Calculations on Dy4MgAl3B16 [Pmm2] with r²SCAN (remark: 4f moments left out) yield a magnetic moment of 0.00 μB/atom.
With HSE06, we obtain for GaAl7N8 [Cm] a magnetic moment of 0.00 μB/atom.